formula & symmetry & system & theory & remark & result \\
\hline
Au$_{4}$Cu$_{2}$Zn$_{3}$ & - & (001)-oriented slab, ≈12-Å-thick layer with the outermost Au substituted by Ag, indices in the ordered crystal's lattice basis & vdW-DF-cx & - & average DOS within approximately ±0.2 eV of the Fermi level 0.273 states/eV per atom \\
hexagonal C$_{2}$MgSSc$_{4}$ & P-6m2 & - & r²SCAN+D3(BJ) & - & average DOS within approximately ±0.2 eV of the Fermi level 0.461 states/eV per atom \\
MnGe & P6/mmm & (10-10) surface, 15.9 Å film & LDA & - & average DOS within approximately ±0.2 eV of the Fermi level 0.629 states/eV per atom; spin polarization near the Fermi level -4.89 %; maximum spin magnetic moment on a single atom 2.827 μ_B \\
cubic Cu$_{2}$HfIn(110) slab & Fm-3m & d$_{slab}$ = 4.5 Å & BEEF-vdW & - & average DOS within approximately ±0.2 eV of the Fermi level 0.715 states/eV per atom \\
rhombohedral Au$_{2}$Ni$_{3}$Sn$_{2}$ & R-3m & - & HSE06 & - & average DOS within approximately ±0.2 eV of the Fermi level 0.337 states/eV per atom \\
tetragonal Au$_{2}$Nb$_{2}$V & I4/mmm & - & HSE06 & - & average DOS within approximately ±0.2 eV of the Fermi level 0.566 states/eV per atom \\
tetragonal Ga$_{2}$Pt$_{2}$Zn(100) slab & P4/mbm & d$_{slab}$ = 10.4 Å & HSE06 & - & average DOS within approximately ±0.2 eV of the Fermi level 0.366 states/eV per atom \\
tetragonal AuCu$_{2}$(110) slab & I4/mmm & d$_{slab}$ = 8.6 Å & WC & - & average DOS within approximately ±0.2 eV of the Fermi level 0.291 states/eV per atom \\
orthorhombic HfTa$_{5}$W$_{6}$(001) slab & Immm & d$_{slab}$ = 6.8 Å & LDA & - & average DOS within approximately ±0.2 eV of the Fermi level 1.001 states/eV per atom \\
Ca$_{4}$LaSe$_{5}$ & - & (001)-oriented slab, film thickness ~15 Å, {100}-oriented with respect to the parent cubic axes, Zn in place of the outermost Ca & r²SCAN & - & average DOS within approximately ±0.2 eV of the Fermi level 0.125 states/eV per atom \\
WPt3Ni & C2/c & (001) surface, 8.8 Å film & r²SCAN & - & average DOS within approximately ±0.2 eV of the Fermi level 0.833 states/eV per atom \\
ScHfZn2 & - & (110) film, about 9 Å thick, with Ag for the outermost Hf & BEEF-vdW & - & average DOS within approximately ±0.2 eV of the Fermi level 0.756 states/eV per atom \\
rhombohedral Ag$_{2}$CaLi$_{2}$P$_{2}$ & R-3m & - & AM05 & - & average DOS within approximately ±0.2 eV of the Fermi level 0.099 states/eV per atom \\
Zr2AuB2 & Cmmm & (110) surface, 12.2 Å film & PBEsol & - & average DOS within approximately ±0.2 eV of the Fermi level 0.479 states/eV per atom \\
tetragonal Al$_{5}$CoCuPt & P4mm & - & r²SCAN+rVV10 & - & average DOS within approximately ±0.2 eV of the Fermi level 0.323 states/eV per atom; spin polarization near the Fermi level 10.81 %; maximum spin magnetic moment on a single atom 0.866 μ_B \\
monoclinic Co$_{2}$Sc$_{5}$(001) slab & C2/c & d$_{slab}$ = 15.8 Å & HSE06 & - & average DOS within approximately ±0.2 eV of the Fermi level 0.726 states/eV per atom \\
tetragonal PtRuScSn(100) slab & I-4m2 & d$_{slab}$ = 6.4 Å & HISS & - & average DOS within approximately ±0.2 eV of the Fermi level 0.400 states/eV per atom \\
rammelsbergite (As$_{2}$Ni) & - & (100) face, d$_{slab}$ = 9.5 Å & LDA & - & average DOS within approximately ±0.2 eV of the Fermi level 0.341 states/eV per atom \\
orthorhombic HfSbTi$_{2}$(001) slab & Cmcm & d$_{slab}$ = 3.9 Å & r²SCAN & - & average DOS within approximately ±0.2 eV of the Fermi level 1.620 states/eV per atom \\
tetragonal Ir$_{2}$MgTa(110) slab & P4/mmm & d$_{slab}$ = 8.5 Å & LDA & - & average DOS within approximately ±0.2 eV of the Fermi level 0.597 states/eV per atom \\
TiMo4 & R-3m & (0001) surface, 13.6 Å film & HSE06 & - & average DOS within approximately ±0.2 eV of the Fermi level 0.474 states/eV per atom \\
Zr3NbTe8 & R-3m & sheet, 2 layers & LDA & doubtful & average DOS within approximately ±0.2 eV of the Fermi level 0.283 states/eV per atom \\
monoclinic Ag$_{3}$GaMgZn(100) slab & P2$_{1}$/m & d$_{slab}$ = 14.8 Å & r²SCAN-L & doubtful & average DOS within approximately ±0.2 eV of the Fermi level 0.365 states/eV per atom \\
tetragonal B$_{2}$C$_{2}$Y(101) slab & I4/mcm & d$_{slab}$ = 8.5 Å & WC & - & average DOS within approximately ±0.2 eV of the Fermi level 0.180 states/eV per atom \\
monoclinic N$_{3}$Ti$_{2}$V(010) slab & P2$_{1}$/m & d$_{slab}$ = 7.4 Å & PBEsol & - & average DOS within approximately ±0.2 eV of the Fermi level 0.602 states/eV per atom \\
ScPdAuZn & F-43m & (110) surface, 6.8 Å film & HISS+SOC & doubtful: the k-mesh, or the interpolation on it, may be too coarse & average DOS within approximately ±0.2 eV of the Fermi level 0.437 states/eV per atom \\
cubic InSnZn & F-43m & - & HSE06 & doubtful & average DOS within approximately ±0.2 eV of the Fermi level 0.426 states/eV per atom; ⟨v$_{F}$⟩ 12.48 10⁵ m/s \\
tetragonal Bi$_{2}$CdSn & I-42d & - & PBEsol & - & average DOS within approximately ±0.2 eV of the Fermi level 0.104 states/eV per atom; G$_{VRH}$ 12.11 GPa; VRH-averaged elastic modulus E 32.73 GPa; second-order elastic constant C$_{11}$ 46.63 GPa; second-order elastic constant C$_{12}$ 32.23 GPa; second-order elastic constant C$_{13}$ 31.49 GPa \\
LaAuCuGa2 & P4/nmm & (110) surface, 8.7 Å film & r²SCAN+rVV10 & doubtful & average DOS within approximately ±0.2 eV of the Fermi level 0.458 states/eV per atom \\
tetragonal Fe$_{3}$Ni$_{5}$Pt$_{2}$(110) slab & P4/mmm & d$_{slab}$ = 5.5 Å & HSE06 & - & average DOS within approximately ±0.2 eV of the Fermi level 0.297 states/eV per atom; spin polarization near the Fermi level -2.88 %; maximum spin magnetic moment on a single atom 3.415 μ_B \\
tetragonal CrHf$_{2}$N$_{4}$Ti(100) slab & I-4m2 & d$_{slab}$ = 8.8 Å & PBEsol & - & average DOS within approximately ±0.2 eV of the Fermi level 0.363 states/eV per atom; spin polarization near the Fermi level 7.08 %; maximum spin magnetic moment on a single atom 2.690 μ_B \\
Ca$_{3}$Ga$_{3}$Ge$_{2}$Mn & - & (10-10)-oriented slab, thickness t ≈ 12 Å (ordered-cell indices) & r²SCAN & - & average DOS within approximately ±0.2 eV of the Fermi level 0.377 states/eV per atom; spin polarization near the Fermi level -17.94 %; maximum spin magnetic moment on a single atom 3.921 μ_B \\